Calculated properties

* a rearranged form of fluorinated wurtzite ZnO(10-10), with F, after replacing 1.5 O per nm² by 2 F each, 1.34 nm² cell: r²SCAN+rVV10 (remark: a rebuilt layer, which a real surface needn't reach; from a provisional projection) ⟨ICOHP⟩ before modification (intact back bonds to F and O, surface Zn receiving 1 added F) -1.92 eV, average ICOHP of intact back bonds to F and O after modification, for surface Zn bonded to 1 added F -1.91 eV